C4H4N2S2 (space group P21/c), (120) surface
functional: r2SCAN+rVV10
surface energy: 0.2 J/m2

LaAg2Al2 (space group P4/nmm), (103) surface
functional: r²SCAN
surface energy: 1.1 J/m2

YMg10Ag2 (space group Fmmm, #69), (101) slab
functional: r²SCAN
surface energy: 0.9 J/m2

Th5Ge3 (space group P6_3/mcm, #193), (0001) slab
functional: r2SCAN+rVV10
surface energy: 1.4 J/m2

Bi2AsTe (space group R-3m), (10-11) surface
functional: r2SCAN+rVV10
remark: perhaps lowered by a distortion
surface energy: 0.3 J/m2

Hg7In32MoSe24 (space group P1, #1), (001) slab
functional: r2SCAN+rVV10
surface energy: 0.4 J/m2

HfOsSb (space group F-43m, #216), (331) slab
functional: r²SCAN
surface energy: 1.6 J/m2

CuNi2O4 (space group Fd-3m), (311) surface
functional: r²SCAN
surface energy: 1.2 J/m2

Ce3GeO8 (space group I-42m, #121), (112) slab
functional: r²SCAN
surface energy: 1.0 J/m2

MgSnAsP (space group I2_12_12_1, #24), (013) slab
functional: r2SCAN+rVV10
surface energy: 0.9 J/m2

La2Pt3GaSi4 (space group P-4m2, #115), (113) slab
functional: r²SCAN
surface energy: 1.4 J/m2

Fe6Ge5 (space group C2/m, #12), (021) slab
functional: r²SCAN
surface energy: 1.2 J/m2

AgHgBr3 (space group P21/m), (11-2) surface
functional: r2SCAN+D4
remark: perhaps lowered by a distortion
surface energy: 0.2 J/m2

SrNb2O4 (space group Pbcm, #57), (001) slab
functional: r²SCAN
remark: may be polar
surface energy: 1.8 J/m2

ZrSn2Se4 (space group Pbam, #55), (100) slab
functional: r2SCAN+rVV10
surface energy: 0.2 J/m2

Sc4O (space group Cmce, #64), (110) slab
functional: r²SCAN
surface energy: 1.4 J/m2

HfTa5C5 (space group Cm, #8), (131) slab
functional: r²SCAN
surface energy: 2.0 J/m2

BaPbBi4Nb4O18 (space group Amm2, #38), (101) slab
functional: r²SCAN
remark: perhaps lowered by a distortion
surface energy: 0.8 J/m2

CaHf3N4 (space group P6_3/mmc, #194), (10-11) slab
functional: GGA-PBEsol
surface energy: 2.1 J/m2

Co4AlGe3 (space group R3), (2-1-13) surface
functional: r²SCAN
surface energy: 1.5 J/m2

Ba3P4 (space group Fdd2), (100) surface
functional: r2SCAN+rVV10
surface energy: 0.6 J/m2

Li3Ga2 (space group R-3m, #166), (01-15) slab
functional: r²SCAN
surface energy: 0.8 J/m2

BaZr2O5 (space group Pnma, #62), (010) slab
functional: r²SCAN
surface energy: 1.0 J/m2

K2NiF4-type Sr2MoO4, (001) slab
functional: GGA-PBEsol
surface energy: 0.8 J/m2

Cu2Mo3Se4 (space group P-1, #2), (100) slab
functional: r²SCAN
surface energy: 0.2 J/m2

Ca2In (space group Pnma, #62), (102) slab
functional: GGA-PBEsol
surface energy: 0.7 J/m2

mullite-type Al5O6(BO3), (001) slab
functional: r²SCAN
remark: may be polar
surface energy: 1.4 J/m2

Ta4Os (space group I4/m, #87), (210) slab
functional: r²SCAN
surface energy: 3.0 J/m2

HfTaN (space group P4/nmm, #129), (111) slab
functional: r²SCAN
surface energy: 2.5 J/m2

Sc2MoO6 (space group P42/mnm), (110) surface
functional: r2SCAN+rVV10
surface energy: 1.0 J/m2

Sc15IrMo8O48 (space group Fmm2, #42), (010) slab
functional: r²SCAN
remark: may be polar
surface energy: 1.0 J/m2

SmNi2Sn2 (space group P4/nmm, #129), (102) slab, nonmagnetic calculation
functional: r²SCAN
surface energy: 1.2 J/m2